Computed values

Crystal; Space group; System; Functional; Remark; Result
reaction Ni(tmeda)Cl2* → Ni(tmeda)Cl* + Cl* on Ni/Si-terminated NiSi(111) precovered with 2.6 Si per nm²; -; 1.54 nm² cell, tmeda: tetramethylethylenediamine; harmonic transition-state theory on rev-vdW-DF2; "this method missed its lab check on clean surfaces' barriers; the surface itself rearranges; may be too fast, as any rise to the separated fragments isn't counted; further bonds break past the saddle"; log10 of the reaction probability per collision from the gas (300 °C) 0.0
reaction Ir(acac)(CO)2(g) + 3/2 N2H4(g) → Ir(s) + 3 HCN(g) + 4 CO(g) + 5 H2(g); -; acac: acetylacetonate; RPBE//rev-vdW-DF2; this method missed its lab check, putting depositions too far uphill; "electronic reaction energy 7.08 eV; reaction free energy with each gas at 1 bar (200 °C) -0.84 eV; reaction free energy with each gas at 1 bar (300 °C) -2.17 eV; reaction free energy with each gas at 1 bar (400 °C) -3.51 eV"
cubic Nb; Im-3m; in shear on (110) along [001], other stresses relaxed; PBEsol; past the first instability in r2SCAN; "true shear stress (at 35% shear strain) 16.7 GPa; true shear stress (at 38.5% shear strain) 17.1 GPa; true shear stress (at 42% shear strain) 16.5 GPa"
perovskite BaZrO3 with 1 Sc for Zr and 1 Nb for Zr in 8 formula units; -; lowest arrangement found, stress-free, space group C2/m, pseudocubic axes a ≤ b ≤ c; PBEsol; not checked against measurements; "lattice constant a 4.159 Å; lattice constant b 4.159 Å; lattice constant c 4.159 Å; volume per formula unit 71.95 Å³; mean bond angle at the anions that join octahedra 173.1 degrees; largest deviation of a cell angle from 90° 0.1 degrees"
a-InGaO (In:Ga = 2:1); -; "O atom (bonded to 2 In and 2 Ga; 3.95 Å from the defect) at an O vacancy (charge 0; the missing O was bonded to 1 In and 2 Ga; nearest metals Ga at 1.5 Å, In at 2.1 Å, Ga at 2.1 Å, In at 3.0 Å and In at 3.5 Å)"; r²SCAN; "not checked against measurements; a learned potential made the glass; with the core hole its sign may differ"; "initial-state O 1s binding-energy shift (relative to its element's mean in the defect-free film) 0.09 eV; initial-state O 1s binding-energy shift (relative to the same atom without the defect) 0.05 eV"
COOH on Rh(111) with 2.5 Me-amd nm⁻² preadsorbed; -; 1.57 nm² cell, Me-amd: N,N'-dimethylacetamidinate; r²SCAN+rVV10//rev-vdW-DF2; "the same calculation in rev-vdW-DF2 missed its lab check on clean surfaces; the slab's lower magnetic state isn't used"; formation energy (against H2O(g), CH4(g) and H2(g)) 0.89 eV
MoO2Br2 at Si-terminated MoSi2(112) (tetragonal polymorph) precovered by 4.0 N(CH3)2 per nm²; -; 1.24 nm² cell; rev-vdW-DF2; the surface itself rearranges; longest Mo-O bond length within the adsorbate 2.19 Å
a-InZnO (In:Zn = 1:1); -; "O atom (bonded to 1 In and 2 Zn; 2.52 Å from the defect) at an O vacancy with one H 2.0 Å away (charge -1; as H on metal; the missing O was bonded to 1 In and 3 Zn; the metals nearest to the vacant site are In at 1.6 Å, Zn at 1.9 Å, Zn at 2.1 Å, Zn at 2.6 Å and Zn at 3.3 Å)"; HSE06 on r²SCAN geometries; "such values missed their lab check; a learned potential made the glass; it may ionize in a larger cell; metals trap two of the electrons, and in HSE06 such forms are almost never as stable as charge +1"; quadrupole coupling C_Q of ¹⁷O 4.77 MHz